Computed values

Formula & Space group & System & Theory & Result \\
\hline
TiNbSiC & P$\bar{6}$m2 & keeping the TiNbGaC lattice & DFT-LDA & density of states within about 0.2 eV of the Fermi energy 0.479 states/eV per atom \\
RuRhSn$_4$ & I422 & - & HSE06 hybrid DFT & average volume per atom 19.3 A^3/atom \\